Simulation summary

Crystal; Space group; Case; Method; Remark; ΔE_f [eV]
tetragonal Ca₂Au₃Zn₄Sn; P4̄m2; point defect Bᵢ×, relative to the pure elements, supercell of 30 atoms; r²SCAN; -; 2.20
cubic TbNi₄Au; F4̄3m; point defect Au(Ni)×, relative to the pure elements, supercell of 24 atoms; r²SCAN; -; -0.24
tetragonal ZrPt₂Si₂; P4/nmm; point defect Siᵢ×, relative to the pure elements, supercell of 40 atoms; HSE; doubtful: it includes the strain energy of another functional's geometry; 3.85
Hf2ZrSn2Se10; P-1; neutral Sn vacancy, 30-atom cell, from the pure elements; DFT-LDA; doubtful: it includes the strain energy of another functional's geometry; 3.48
Bi4Se2S; R-3m; neutral Bi-on-Se antisite, 28-atom cell, from the pure elements; vdW-DF2; doubtful: it includes the strain energy of another functional's geometry; 1.32
tetragonal Ni₅GeSi; P4/mmm; point defect V(Ge)×, relative to the pure elements, supercell of 28 atoms; GGA-PBEsol; -; 4.05
monoclinic YSc₂InN₄; C2/m; point defect V(N)× (next to 1 In, 4 Sc and 1 Y), relative to the pure elements, supercell of 32 atoms; r2SCAN+D3(BJ); -; 3.50
monoclinic ordered Sn₀.₃₇₅Ge₀.₆₂₅; Cm; point defect V(Sn)× (site 3 of 3), supercell size: 32 atoms, chemical potential limit: Ge-rich; WC; doubtful: it includes the strain energy of another functional's geometry; 2.14
orthorhombic Ga₂NAs; Pmc2₁; point defect V(Ga)× (site 2 of 2), relative to the pure elements, supercell of 32 atoms; PET-OMat-S (machine-learned potential); -; 2.39
Ti2V11; R-3m; neutral V vacancy (6-fold site), 52-atom cell, V-rich; GGA-PBEsol; -; 0.74
monoclinic Cd₄HgZn₃Se₈; Cm; point defect Cd(Zn)× (site 1 of 3), relative to the pure elements, supercell of 32 atoms; r2SCAN+SOC; doubtful: it includes the strain energy of another functional's geometry; 0.15
tetragonal MgWPd₆; P4/mmm; point defect V(Mg)×, relative to the pure elements, supercell of 32 atoms; r²SCAN; -; 2.83